Ru(0001), with a full layer of H in fcc hollows, recoil ejection of Ru from the surface, kick along the outward normal to Ru, 9 Ru-Ru and 3 Ru-H bonds to the surface, 1.04 Å below the highest atom, 1.01 nm² cell at 0 K, one trajectory at 8.639 eV recoil by r2SCAN molecular dynamics → peak restoring force on Ru 3.07 eV/Å, height gained by the ruthenium atom at the force maximum 2.24 Å, emission angle with respect to the normal at the moment the ruthenium escapes the surface 1 degrees, E$_{∥}$ of Ru as it clears the surface 0.00 eV, kinetic energy in the slab upon escape of the ruthenium atom 0.21 eV, maximum atomic displacement in the slab as the Ru atom clears the surface 0.26 Å